Simulation summary

Calculations on Te substituting for Br in Ti2N2ClBr [Pmm2] (1 in 4) with PET-OMat-S+D3(BJ) (machine-learned potential) yield a substitutional energy of 2.51 eV.

Calculations on neutral antisite Ti on the Hf sublattice in HfZrTiN₃ [#44] (supercell of 30 atoms) with r2SCAN meta-GGA yield an average outward displacement of the defect's nearest neighbors of -0.012 Å and a largest displacement magnitude among host-lattice atoms of 0.086 Å.

With PBE+D3(BJ), we obtain for Bi substituting for Mo in WMoS4 [P-3m1] (1 in 8) (remark: doubtful) a net spin magnetic moment per cell of 0.964 μB.

Calculations on a neutral Si vacancy (site 3 of 5) in PbSi5C6 [Pm] (24-atom cell) with HSE06@PBE (remark: doubtful: the cell, or its vacuum, may be too small for this result) yield a computed widest band gap in the vicinity of the Fermi level of 0.854 eV and a computed energy separation between the highest filled and lowest empty states of 0.854 eV.

With r²SCAN+D3(BJ)-ATM, we obtain for a K₂TiF₆(101̄0) slab [#164] (19.8 Å thick layer) (remark: doubtful: it includes the strain energy of another functional's geometry) a surface formation energy of 0.32 J/m².

Calculations on MgHg₂ZnS₄ [#156] with DFT (PBEsol) yield a length of lattice vector a of 4.020 Å, a cell length c of 13.21 Å, a volumetric mass density of 5.560 g/cm^3, a mean NN distance of 2.429 Å and an average distance from Hg to its 4 nearest neighbors of 2.525 Å.

Calculations on Sn substituting for Zr (6-fold site) in Zr4Ni2N [Fd-3m] (1 in 16) with r2SCAN meta-GGA yield a length of lattice vector a of 12.16 Å, an average distance from the dopant site to its 6 nearest neighbors of 2.692 Å and a relative variation of the volume per atom of -0.578 %.

With DFT-LDA, we obtain for ordered WS₀.₅Se₁.₅ [#12] a computed energy gap of 0.75 eV.

Calculations on a CoVP₂(112̄0) slab [#194] (8.2 Å thick layer) with DFT (PBE) yield an electronic DOS in a window of about ±0.2 eV centered on the Fermi energy of 0.743 states/eV per atom.

With DFT (PBE), we obtain for a neutral As vacancy (site 1 of 6) in In2AlAs3 [P3m1] (48-atom cell) (remark: doubtful: the moment doesn't fit the electron count, so bands are partly filled on this k-mesh) a net spin magnetic moment per cell of 0.778 μB and a maximum site-projected spin moment of 0.050 μB.

With r²SCAN+SOC, we obtain for S substituting for Te in rock-salt CaTe [Fm-3m] (1 in 16) (remark: doubtful: it includes the strain energy of another functional's geometry) a substitutional energy of -0.66 eV.

Calculations on neutral antisite In on the Ga sublattice (site 1 of 2) in ordered In₀.₅Ga₀.₅Te [#10] (supercell of 24 atoms) with DFT (PBE) yield an average outward displacement of the defect's nearest neighbors of 0.051 Å and a largest displacement magnitude among host-lattice atoms of 0.090 Å.